Sr3Bi2O4Te2 (#166) was studied in HISS, where its calculated band gap equals 1.6 eV.
CuCdAlS3 (#8) was studied in HSE06 hybrid DFT, where its calculated band gap equals 1.9 eV.
Within r²SCAN-L, Ag2P (#225) is found to have a calculated band gap of 0.0 eV.
Within DD-r²SCANH, Al2CO (#115) is found to have a calculated band gap of 2.5 eV.